DFT results

- clean Cu(111), reaction Hf(MeCp)2Me(OMe) → Hf(MeCp)2(OMe)* + Me* (Hf(MeCp)2Me(OMe) = methoxo(methyl)bis(methylcyclopentadienyl)hafnium) at a full inhibitor layer of acetic acid (bound by AcOH → C2H3O2* + ½ H2; 6.7 per nm²), 1.48 nm² cell: r2SCAN+rVV10 (remark: an unconfirmed saddle; its electronic state is in doubt; the inhibitors move aside, over an unknown barrier) Bader atomic charge of the Cu atom taking part in the reaction, at the transition state 0.46 e, Bader atomic charge of the Hf atom taking part in the reaction, at the transition state 2.03 e, Bader atomic charge of the C atom taking part in the reaction, at the transition state -0.27 e